Li2ZrPtSb2 in P-4m2 was studied in r2SCAN+rVV10, where its formation energy from the elements equals -0.71 eV/atom.

tetragonal CsPb2Br5 in No. 140 was studied in r2SCAN+rVV10, where its formation energy from the elements equals -1.34 eV/atom.

Ti3Ru5Ge2 in R-3m was studied in r2SCAN, where its formation energy from the elements equals -0.78 eV/atom.

ScRhTe in No. 216 was studied in r2SCAN+D4, where its formation energy from the elements equals -1.21 eV/atom.

Within PBE, CsPt2Cd in P63/mmc is found to have a formation energy from the elements of -0.21 eV/atom.

Within r2SCAN, Ba2DyBiO6 in No. 225 is found to have a formation energy from the elements of -2.68 eV/atom.

Ca2Pt3O8 in No. 166 was studied in r2SCAN, where its formation energy from the elements equals -1.54 eV/atom.

Within r2SCAN+rVV10, Ta2Se2S in R3m is found to have a formation energy from the elements of -1.07 eV/atom.

When ZnTiO3 (R-3) is measured, the formation enthalpy is -309.1 kcal/mol (298 K). hexagonal ZnTiO3 was studied in HSE06, where its formation energy from the elements equals -2.53 eV/atom.

CaAuBi in F-43m was studied in r2SCAN, where its formation energy from the elements equals -0.81 eV/atom.

Within r2SCAN, W2MoC3 in No. 155 is found to have a formation energy from the elements of -0.17 eV/atom.

Within r2SCAN, Y2CF2 in No. 164 is found to have a formation energy from the elements of -2.70 eV/atom.

Within r2SCAN+rVV10, Pb2SnO6 in No. 162 is found to have a formation energy from the elements of -1.14 eV/atom.

IrTaO4 in No. 109 was studied in r2SCAN, where its formation energy from the elements equals -2.06 eV/atom.

Within r2SCAN, NiInGe in R-3m is found to have a formation energy from the elements of -0.15 eV/atom.

Within r2SCAN, ZnB2O4 in I-4 is found to have a formation energy from the elements of -2.32 eV/atom.

Within r2SCAN+rVV10, NbO2(NO3) in No. 11 is found to have a formation energy from the elements of -1.56 eV/atom.

BaSrPdAg in No. 59 was studied in r2SCAN, where its formation energy from the elements equals -0.43 eV/atom.

Ti3CuC2 in P63/mmc was studied in r2SCAN, where its formation energy from the elements equals -0.67 eV/atom.

Ti2SnN in No. 194 was studied in r2SCAN, where its formation energy from the elements equals -1.16 eV/atom.

As measured, LiTaO3 (R3c) has a formation enthalpy of -1419.2 kJ/mol (hexagonal, 298 K). LiNbO3-type LiTaO3 was studied in r2SCAN+rVV10, where its formation energy from the elements equals -2.98 eV/atom.

Within r2SCAN+rVV10, LiTa2S4 in No. 164 is found to have a formation energy from the elements of -1.37 eV/atom.

As measured, CuI (marshite, F-43m) has a formation enthalpy of -67.8 kJ/mol, or -0.351 eV/atom (298 K). Within r2SCAN+rVV10, CuI in No. 55 is found to have a formation energy from the elements of -0.17 eV/atom.

MgIrSn in No. 129 was studied in r2SCAN, where its formation energy from the elements equals -0.29 eV/atom.

Within r2SCAN, CrPt5P in No. 123 is found to have a formation energy from the elements of -0.42 eV/atom.

langasite-type Sr3Ga3TaSi2O14 was studied in r2SCAN, where its formation energy from the elements equals -2.92 eV/atom.

Within r2SCAN, YAlSi in No. 63 is found to have a formation energy from the elements of -0.67 eV/atom.

Within r2SCAN, BeMoO4 in P3121 is found to have a formation energy from the elements of -2.37 eV/atom.

Within r2SCAN, CdPbSb2P12 in No. 62 is found to have a formation energy from the elements of -0.02 eV/atom.

Within r2SCAN+rVV10, AlGe6VO16 in No. 47 is found to have a formation energy from the elements of -2.13 eV/atom.

CsIr2As2 in No. 139 was studied in r2SCAN+rVV10, where its formation energy from the elements equals -0.55 eV/atom.

Within PBE, LuTiRu2 in No. 225 is found to have a formation energy from the elements of -0.49 eV/atom.